clean a-InGaZnO4 surface, etch step *GaF + HF(g) → *GaF-F + H (on 1 O), where F is shared with In (HF splitting its H-F bond; once the site has reacted with 1 HF), at a site with one Ga that starts bonded to O at 1.87, O at 1.89, O at 1.90, O at 1.94 and F at 2.20 Å, 1.16 nm² cell; r²SCAN+rVV10 (remark: one patch of a glass that a learned potential made; the reference surface relaxed to a lower form; the saddle covers only a later part of the step; charges from the smooth valence density); total Bader charge of the gas-derived atoms at the transition state -0.09 e
clean AlN(10-10), etch step SF6(g) → 3 F (each on 1 Al) + SF3 (on 1 N) (SF6 breaking its S-F bond), 0.93 nm² cell; r²SCAN+rVV10 (remark: charges from the smooth valence density); total Bader charge of the gas-derived atoms at the transition state -0.31 e; net charge of the gas-derived atoms from Bader analysis of the adsorbed product state -2.12 e